Simulation summary

Within r2SCAN with a full core hole, an O atom (of a hydroxyl; neighbours Zn at 2.01 Å (which has 4 O), Zn at 2.01 Å (5 O), Zn at 2.04 Å (4 O); H at 0.971 Å; 0.97 Å from the defect) at interstitial H (charge +1; as a hydroxyl; nearest metals Zn at 2.2 Å, Zn at 2.3 Å, Zn at 2.5 Å, Zn at 2.7 Å and Zn at 2.7 Å) in amorphous ternary oxide containing indium and zinc in a mole ratio of 1 to 3 (1 eV broadening applied, energy calibrant: measured ZnO peak) (remark: such values missed their lab check; a learned potential made the glass) is found to have a photon energy at which the O K-edge absorption cross section first reaches 0.25 Mb of 533.74 eV, an O K-edge XAS intensity-weighted average energy (IWAE, 528–548 eV) of 539.68 eV, an O K-edge XANES peak energy (peak 1 of 2) of 535.9 eV and a photon energy of O K-edge absorption peak 2 of 2 of 545.5 eV.